Simulation summary

crystal  space group  system  functional  DOS within ~0.2 eV of E_F [states/eV per atom]
LaPt2Sn2  I4/mmm  -  hybrid DFT (HSE06)  0.340
CaIr2As2  I4/mmm  at the lattice parameters of SrIr2As2  DFT (PBEsol)  0.414
Ti3Ni3GeSi2  P-62m  -  DFT (r2SCAN)  0.556
H2Br3  Fdd2  -  HISS  0.319
Zr2AlN3  Immm  -  r2SCAN-L  0.258
MoAs2  C2/m  +2.25% shear deformation between [001] and [010]  r2SCAN+SOC  0.323
MoV2B6  P6/mmm  -  MS2  0.382
AgTi  P-6m2  -  optB88-vdW  0.779